First-principles data

Calculations on YPt₄Ga₂ [P4₂/mnm] with r2SCAN yield a formation energy per atom of -0.90 eV per atom. With r2SCAN, we obtain for Y₃Fe₆CoNi₂ [R-3m] a formation energy per atom of -0.09 eV per atom. Calculations on VFeRh₂ [P4/mmm] with r2SCAN yield a formation energy per atom of -0.35 eV per atom. With r2SCAN+rVV10, we obtain for KHg2AlS4 [I222] a formation energy per atom of -0.85 eV per atom. Calculations on MnIr₃ [I4/mmm] with r2SCAN yield a formation energy per atom of -0.24 eV per atom. Calculations on Ti₃VPd₁₂ [P4/mmm] with r2SCAN yield a formation energy per atom of -0.56 eV per atom. With r2SCAN, we obtain for Ni₂₁Zn₂B₆ [Fm-3m] a formation energy per atom of -0.25 eV per atom. Calculations on Fr₃AlH₆ [Fm-3m] with r2SCAN yield a formation energy per atom of -0.26 eV per atom. With r2SCAN, we obtain for MgRu₂P [Cmcm] a formation energy per atom of -0.51 eV per atom. Calculations on Y₆C₂TeS₃ [C2/m] with r2SCAN yield a formation energy per atom of -1.61 eV per atom. With r2SCAN+rVV10, we obtain for YAuSnTe3 [Pnma] a formation energy per atom of -0.75 eV per atom. With r2SCAN, we obtain for Ca₂CuTaO₆ [P2₁/m] a formation energy per atom of -2.60 eV per atom. With r2SCAN, we obtain for La₃Ag₂In₄ [C2/m] a formation energy per atom of -0.60 eV per atom. Calculations on MgHgS2 [Pna21] with r2SCAN yield a formation energy per atom of -0.92 eV per atom. With r2SCAN, we obtain for NdTiGe [P4/nmm] a formation energy per atom of -0.75 eV per atom. With r2SCAN, we obtain for K₂(H₆TeO₆)(NO₃)₂·2H₂O [P2₁/c] a formation energy per atom of -1.04 eV per atom. With r2SCAN+U, we obtain for SrLaNiTaO₆ [F-43m] a formation energy per atom of -3.06 eV per atom. With r2SCAN+rVV10, we obtain for Tl₄CeY₃Se₈ [R-3m] a formation energy per atom of -1.60 eV per atom. Calculations on Ca2ScZrAs4 [P2/m] with r2SCAN yield a formation energy per atom of -1.38 eV per atom. Calculations on LuSAt [Pmmn] with r2SCAN+rVV10 yield a formation energy per atom of -1.87 eV per atom. With r2SCAN, we obtain for Sc5Ga4 [C2/m] a formation energy per atom of -0.62 eV per atom. With r2SCAN, we obtain for CaAuZn3 [Cmcm] a formation energy per atom of -0.41 eV per atom. With r2SCAN+rVV10, we obtain for LiMgGa₂Br₅ [Cmc2₁] a formation energy per atom of -1.15 eV per atom. Calculations on CsK₂Mo₃F₁₂ [R-3m] with r2SCAN+U yield a formation energy per atom of -2.88 eV per atom. Calculations on Hf₃Zr₇Ga₃Sb₃ [P-62m] with r2SCAN yield a formation energy per atom of -0.67 eV per atom. With r2SCAN+rVV10, we obtain for TeS₂ [R-3m] a formation energy per atom of 0.09 eV per atom. With r2SCAN, we obtain for Y₃Co₂Ga₃ [Cmcm] a formation energy per atom of -0.51 eV per atom. With r2SCAN, we obtain for Pt₂HfSi [Cmcm] a formation energy per atom of -1.09 eV per atom. With r2SCAN, we obtain for Sc₂Rh [Fddd] a formation energy per atom of -0.69 eV per atom. Calculations on Tl₆Fe₃Br₁₄ [P1] with r2SCAN+U+rVV10 yield a formation energy per atom of -0.84 eV per atom. Calculations on NiGe4 [P4/mmm] with r2SCAN+rVV10 yield a formation energy per atom of 0.07 eV per atom. Calculations on Cs₄CdZnSn₂ [C2/m] with r2SCAN yield a formation energy per atom of -0.28 eV per atom.